{"formula": "F-terminated m-ZrO₂(1̄11) (18.0 F nm⁻²)", "case": "reaction ZrCl3* + F* + SiCl4(g) → ZrCl4* + SiFCl3(g) at a top Zr atom (originally bonded to 6 F; already out on the surface, 6.4 Å from its lattice site), after surface restructuring, in a cell of 1.33 nm²", "xc": "r2SCAN+rVV10", "remark": "not checked against measurements; a state may be metastable; the surface has many rebuilt forms, and lower ones may exist; the surface is metastable, as it has a lower form", "reaction energy of the ligand's uptake [eV]": -0.04}
{"formula": "GaF3(01-12) with one added GaF3 unit", "case": "reaction Ga(OCH3)2* + F* + CH3OH(g) → Ga(OCH3)3* + HF(g) at the added Ga atom (originally bonded to 6 F), 2.01 nm² cell", "xc": "ωB97M-V//r2SCAN+rVV10", "remark": "not checked against measurements", "reaction energy of the ligand's uptake [eV]": -0.15}